First-principles data

Crystal	Space group	Case	Theory	Shortest Ta–O bond length, q = +3 [Å]	Displacement of Ta from the lattice site in charge state +3 [Å]	Shortest Ta–O bond length, q = +2 [Å]	Displacement of Ta from the lattice site in charge state +2 [Å]	Shortest Ta–O bond length, q = +1 [Å]	Displacement of Ta from the lattice site in charge state +1 [Å]
magnesium aluminate spinel	Fd-3m	Ta replacing Mg	DD-RSH-CAM	1.83	0.00	1.92	0.01	2.01	0.01